Crystal & Space group & System & measured & Theory & Remark & Result \\
\hline
BaMgGe & - & (100) film, about 12 Å thick, with In for the outermost Mg & - & PBEsol & - & D(E) averaged from about 0.2 eV below to about 0.2 eV above E_F 0.371 states/eV per atom \\
TaTi & Pm-3m & - & - & LDA & - & volume per atom 16 Å^3/atom \\
LiAgTaNbTe6 & Cm & - & - & PBEsol & - & volume per atom 25 Å^3/atom \\
BaCdAsF & P4/nmm & (100) slab, 6.6 Å film & - & PBE0@PBE & - & IP 4.3 eV \\
ZnSnN2 & R3m & neutral Zn vacancy, 28-atom cell & - & PBE0 & doubtful: the moment doesn't fit the electron count, so bands are partly filled on this k-mesh & calculated E_gap (HOMO-LUMO) 0.000 eV; net spin magnetic moment per cell 1.75 μB; largest atomic spin magnetic moment 0.427 μB \\
MgHgS2 & R3m & (11-20) slab, 8.1 Å film & - & PBEsol+D3(BJ) & - & calculated direct band gap 1.902 eV \\
ThCr2Si2-type LaPd2As2 & - & (100) slab, 8.5 Å film & bulk LaPd2As2 (ThCr2Si2 type, collapsed tetragonal, I4/mmm): band gap = 0 eV (a metal, no gap) & PBE & - & calculated band-gap energy 0.0 eV \\
rock-salt NaCl & Fm-3m & S substituting for Cl, 1 in 16 & - & PBE+D3 & - & net spin magnetic moment per cell 1 μB; largest atomic spin magnetic moment 0.810 μB \\
ZrSn2GeSi2N8 & Pm & - & - & LDA & - & volume per atom 13 Å^3/atom \\
3C-Ag & - & (111) slab, 21.1 Å film & Ag (Fm-3m): mean surface energy = 1.13 J/m² & PBE+D3 & doubtful: it includes the strain energy of another functional's geometry & E_surf 1.4 J m-2 \\
AgTa2Sb3 & P-4m2 & - & - & rVV10 & - & D(E) averaged from about 0.4 eV below to about 0.4 eV above E_F 0.485 states/eV per atom \\
SbVSe4 & P-6m2 & Cl atom occupying a Se lattice site (next to 3 Sb), 6.25% Cl & - & LDA & - & D(E) averaged from about 0.4 eV below to about 0.4 eV above E_F 0.584 states/eV per atom; spin polarisation near the Fermi level -13.44 %; net spin magnetic moment per cell 3.372 μB; largest atomic spin magnetic moment 0.806 μB \\
MnCoP & Pnma & (010) surface, 5.1 Å film & - & r2SCAN & doubtful & E_vac − E_F 4.5 eV \\
chalcopyrite CdGeP2 & I-42d & (110) surface, 6.1 Å film & CdGeP2 (chalcopyrite, I-42d): electron affinity = 3.98 eV & PBE & - & conduction band minimum below the vacuum level 4.8 eV \\
Hf2Zr2CN3 & R3m & (11-20) surface, 6.4 Å film & - & PBEsol & doubtful & D(E) averaged from about 0.2 eV below to about 0.2 eV above E_F 0.466 states/eV per atom \\
Sr2GaSbO6 & P4/mbm & Si substituting for Ga, 1 in 4 & - & PBEsol & - & lattice parameter a 5.507 Å; c 8.036 Å; avg. dopant–NN distance (6 neighbors) 1.849 Å; volume change per atom -0.750 % \\